Calculated properties

1. orthorhombic GaIn4P4As(100) surface (Imm2, no. 44), 4.1-Å-thick slab: DFT-HSE06 theoretical energy gap 1.96 eV
2. trigonal Pt4HfSe10 (P-3m1, no. 164), neutral Se self-interstitial (Se_i), supercell of 45 atoms: rVV10 electronic DOS in a window of about ±0.4 eV centered on the Fermi energy 0.255 states/eV per atom
3. monoclinic Cu3LaP2(100) surface (C2/m, no. 12), 13.2-Å-thick slab: DFT-HSE06 theoretical energy gap 0.00 eV
4. orthorhombic CdCaBaAs2(100) surface (Cmc21, no. 36), 4.4-Å-thick slab: HISS electron affinity 1.67 eV
5. orthorhombic MoCu7Au8 (Cmmm, no. 65), far configuration: DFT-r2SCAN electronic DOS in a window of about ±0.4 eV centered on the Fermi energy 0.407 states/eV per atom
6. Ti9Ge2Te16 (R3m), far pair: r²SCAN+rVV10 unit cell dimension a 11.26 Å, unit-cell edge length c 19.43 Å, shortest Ge···Ge pair distance d_min 6.482 Å
7. 8H-SiC (P63mc), O substituting for C (site 3 of 4), 3.12% O: DD-RSH-CAM theoretical largest Eg near the Fermi energy 1.094 eV, theoretical energy of the lowest unoccupied state relative to the highest occupied state 1.094 eV, total spin magnetic moment of the cell 0.000 Bohr magnetons, largest on-site spin moment 0.000 Bohr magnetons; vs experiment: undoped SiC (8H, P63mc): band gap 2.86 eV (indirect, exciton gap)
8. tetragonal Zn4Zr5Sc(110) surface (P4/mmm, no. 123), 9.2-Å-thick slab: DFT-r2SCAN surface energy γ 1.63 J m⁻²
9. orthorhombic In3NP2 (Imm2, no. 44), S incorporated on the P sublattice (SP), substituted fraction x = 1/10: DFT-HSE06 energy of substitution -0.34 eV
10. rhombohedral Al4Cu2Co (R-3m, no. 166): EAM (force field) (remark: doubtful: it relaxed to a cell whose proportions differ from the given one's by over 8%) bulk modulus B0 96 GPa
11. CaMnOS (Cmc21): HISS (remark: not the ground state) total magnetic moment per atom 1.25 μB/atom
12. Sc2MnNi3 (P63/mmc): DFT (LDA) total magnetic moment per atom 0.42 μB/atom